First-principles data

formula  symmetry  system  method  remark  result  expt.
6H-SiC  P6_3mc, No. 186  -  DFT (r2SCAN)  doubtful: the result may have an error that comes from the set-up or the analysis  m_h* (harmonic average over directions) 0.601 m_e  hole mass = 1 m_e (6H)
Ti2SnZrS8  P3m1  -  SCAN  -  m_h* (harmonic average over directions) 0.977 m_e  -
B6P5Sb  Cm  -  DFT (PBEsol)  -  m_h* (harmonic average over directions) 0.291 m_e  -
C4H12F4O2Se2Sn2  P-1  +1.2% uniaxial strain along [100]  PBEsol+D3(BJ)  doubtful: the cell may not be fully relaxed  m_h* (harmonic average over directions) 2.518 m_e  -
LiNbRuGe  F-43m  -  DFT (r2SCAN)  -  m_h* (harmonic average over directions) 0.581 m_e; VRH shear modulus G 83.52 GPa; modulus of elasticity (Hill average) 217.2 GPa; elastic stiffness c11 248.7 GPa; elastic stiffness c12 147.3 GPa  -
SeO2  Aea2, No. 41  -  DFT (LDA)  doubtful  m_h* (harmonic average over directions) 1.635 m_e  -
Mg3LuSc2N3O3  C2/m  -  r2SCAN+D3(BJ)  -  m_h* (harmonic average over directions) 0.314 m_e  -
C22H12N2O2S  P-1, No. 2  pressurized to 2 GPa  r2SCAN+D3(BJ)  doubtful  m_h* (harmonic average over directions) 5.093 m_e  -
MgPbP2  I-42d  -  DFT (r2SCAN)  -  m_h* (harmonic average over directions) 0.214 m_e; median optical transition energy 3.175 eV  -
CaAl2Te4  P-42m  -  DFT (PBEsol)  doubtful  m_h* (harmonic average over directions) 0.826 m_e  -
PbGe3O8  C2/m, No. 12  uniaxial strain ∥ [010]: +0.8%  DFT (PBEsol)  doubtful: the gap is so narrow that the bands may be inverted  m_h* (harmonic average over directions) 1.524 m_e  -
Sr3V2O8  C2/m  on the lattice of Ca3V2O8  DFT (r2SCAN)  doubtful: two programs disagree under PBEsol  m_h* (harmonic average over directions) 2.239 m_e  -